First-principles data

crystal, space group, case, method, remark, result
Mg6Cd15SbTe20, "Cm, No. 8", -, DFT (LDA), doubtful, largest atomic spin magnetic moment 0.013 Bohr magnetons
Mg2Cd2S3Se, "R3m, No. 160", "neutral magnesium vacancy (next to 3 S and 1 Se), 32 atoms/cell", DFT (LDA), -, largest atomic spin magnetic moment 0.000 Bohr magnetons
FeCo3Ga2, "P4/mmm, No. 123", "substitutional copper impurity at the iron site, 1 of 4 replaced", DFT (r2SCAN), doubtful, largest atomic spin magnetic moment 3.070 Bohr magnetons
NiSnO3, "R-3, No. 148", -, WC, -, largest atomic spin magnetic moment 1.565 Bohr magnetons
(010)-oriented BaCuCrTe3 surface, "P21/m, No. 11", 4.2 Å thick film, PBEsol+SOC, -, largest atomic spin magnetic moment 3.144 Bohr magnetons; magnitude of the largest atomic orbital magnetic moment 0.022 Bohr magnetons
WVS3Se, "P3m1, No. 156", "neutral vanadium vacancy (next to 3 S and 3 Se), 36 atoms/cell", HSE06+D3(BJ), -, largest atomic spin magnetic moment 1.118 Bohr magnetons
CuGeO3, -, "Cr substituting for Cu in a sheet, 1 in 6", hybrid DFT (HSE06), "doubtful: differences from other cells or methods may come from unequal k-meshes, smearings or other settings", largest atomic spin magnetic moment 3.058 Bohr magnetons
Sr2RuAgO6, "R3, No. 146", -, DFT-PBEsol, -, largest atomic spin magnetic moment 0.667 Bohr magnetons